triclinic V4O7F5 [P1]
functional: r2SCAN+U
elastic stiffness C44: 53.7 GPa
elastic stiffness C55: 58.2 GPa
elastic stiffness C66: 35.5 GPa
elastic stiffness C14: 22.8 GPa
elastic stiffness C15: 2.8 GPa
elastic stiffness C16: -3.3 GPa

orthorhombic Zr3PdZn3 [Imm2]
functional: DFT (r2SCAN)
elastic stiffness C44: 57.9 GPa
elastic stiffness C55: 23.0 GPa
elastic stiffness C66: 52.1 GPa

tetragonal Zn4BeS5 [I-4m2]
functional: DFT (r2SCAN)
elastic stiffness C11: 144 GPa
elastic stiffness C12: 35.3 GPa
elastic stiffness C13: 65.4 GPa
elastic stiffness C33: 119 GPa
elastic stiffness C44: 53.7 GPa
elastic stiffness C66: 25.7 GPa

monoclinic Hf2IrGa3 [Cm]
functional: DFT (r2SCAN)
elastic stiffness C44: 68.3 GPa
elastic stiffness C55: 59.1 GPa
elastic stiffness C66: 63.7 GPa
elastic stiffness C15: 5.6 GPa
elastic stiffness C25: 11.7 GPa
elastic stiffness C35: 17.5 GPa

orthorhombic Ba2ScInTe5 [Cmc21]
functional: r2SCAN+rVV10
elastic stiffness C44: 15.0 GPa
elastic stiffness C55: 28.4 GPa
elastic stiffness C66: 19.7 GPa

Li2ZnSiO4 [P21/c]
functional: DFT (r2SCAN)
elastic stiffness C44: 50.2 GPa
elastic stiffness C55: 59.8 GPa
elastic stiffness C66: 48.6 GPa
elastic stiffness C15: 4.3 GPa
elastic stiffness C25: 3.8 GPa
elastic stiffness C35: 6.1 GPa

orthorhombic VCoSi [Pnma]
functional: DFT (r2SCAN)
elastic stiffness C44: 137 GPa
elastic stiffness C55: 138 GPa
elastic stiffness C66: 160 GPa

monoclinic CuScSnS3 [P21/m]
functional: DFT (r2SCAN)
elastic stiffness C11: 100 GPa
elastic stiffness C12: 18.8 GPa
elastic stiffness C13: 30.4 GPa
elastic stiffness C22: 109 GPa
elastic stiffness C23: 28.2 GPa
elastic stiffness C33: 83.8 GPa

triclinic CuSF [P-1]
functional: DFT (r2SCAN)
elastic stiffness C44: 37.2 GPa
elastic stiffness C55: 23.6 GPa
elastic stiffness C66: 24.4 GPa
elastic stiffness C14: 6.9 GPa
elastic stiffness C15: -12.5 GPa
elastic stiffness C16: 1.8 GPa

monoclinic La3Co4Ga2 [C2/m]
functional: DFT (r2SCAN)
elastic stiffness C46: 6.2 GPa

tetragonal YPd2Au4 [I4/mmm]
functional: DFT (r2SCAN)
elastic stiffness C11: 184 GPa
elastic stiffness C12: 141 GPa
elastic stiffness C13: 101 GPa
elastic stiffness C33: 221 GPa
elastic stiffness C44: 25.8 GPa
elastic stiffness C66: 60.3 GPa

orthorhombic Ca4SbNSe [Cmcm]
functional: r2SCAN+rVV10
elastic stiffness C44: 29.9 GPa
elastic stiffness C55: 52.0 GPa
elastic stiffness C66: 28.8 GPa

hexagonal CaCuSb [P63/mmc]
functional: DFT (r2SCAN)
elastic stiffness C11: 148 GPa
elastic stiffness C12: 47.4 GPa
elastic stiffness C13: 25.8 GPa
elastic stiffness C33: 70.7 GPa
elastic stiffness C44: 31.3 GPa

rhombohedral chromium(III) fluoride [R-3c]
functional: r2SCAN+U
elastic stiffness C11: 90.8 GPa
elastic stiffness C12: -14.8 GPa
elastic stiffness C13: 40.4 GPa
elastic stiffness C33: 132 GPa
elastic stiffness C44: 75.1 GPa
elastic stiffness C14: -35.0 GPa

monoclinic Ag2NiCr2S6 [C2/m]
functional: DFT (r2SCAN)
elastic stiffness C11: 120 GPa
elastic stiffness C12: 30.7 GPa
elastic stiffness C13: 40.6 GPa
elastic stiffness C22: 109 GPa
elastic stiffness C23: 23.3 GPa
elastic stiffness C33: 156 GPa

triclinic Fe2Co13 [P-1]
functional: DFT (r2SCAN)
elastic stiffness C45: -16.5 GPa
elastic stiffness C46: 23.0 GPa
elastic stiffness C56: 23.4 GPa

monoclinic Fe2OF2 [C2/c]
functional: r2SCAN+U
elastic stiffness C11: 169 GPa
elastic stiffness C12: 115 GPa
elastic stiffness C13: 97.9 GPa
elastic stiffness C22: 168 GPa
elastic stiffness C23: 91.7 GPa
elastic stiffness C33: 131 GPa

orthorhombic Mg3GaSn4 [Pmmm]
functional: DFT (r2SCAN)
elastic stiffness C44: 10.4 GPa
elastic stiffness C55: 6.4 GPa
elastic stiffness C66: 13.0 GPa

orthorhombic mercury(II) bromide iodide [Cmc21]
functional: r2SCAN+rVV10
elastic stiffness C44: 7.8 GPa
elastic stiffness C55: 4.7 GPa
elastic stiffness C66: 8.6 GPa

tetragonal SnTe3 [P4/nmm]
functional: r2SCAN+rVV10
elastic stiffness C11: 75.7 GPa
elastic stiffness C12: 57.4 GPa
elastic stiffness C13: 32.4 GPa
elastic stiffness C33: 60.5 GPa
elastic stiffness C44: 3.4 GPa
elastic stiffness C66: 50.0 GPa

orthorhombic SrCa2IrO5 [Immm]
functional: DFT (r2SCAN)
elastic stiffness C11: 374 GPa
elastic stiffness C12: 43.5 GPa
elastic stiffness C13: 68.4 GPa
elastic stiffness C22: 234 GPa
elastic stiffness C23: 86.4 GPa
elastic stiffness C33: 264 GPa

triclinic C11H10F2O2 [P-1]
functional: r2SCAN+rVV10
elastic stiffness C45: -0.3 GPa
elastic stiffness C46: 0.8 GPa
elastic stiffness C56: -4.3 GPa

TiMn2 [P63/mmc]
functional: DFT (r2SCAN)
elastic stiffness C11: 215 GPa
elastic stiffness C12: 19.4 GPa
elastic stiffness C13: 23.9 GPa
elastic stiffness C33: 222 GPa
elastic stiffness C44: 86.7 GPa

orthorhombic SnGeO4 [Cmmm]
functional: DFT (r2SCAN)
elastic stiffness C11: 477 GPa
elastic stiffness C12: 8.3 GPa
elastic stiffness C13: 211 GPa
elastic stiffness C22: 472 GPa
elastic stiffness C23: 117 GPa
elastic stiffness C33: 478 GPa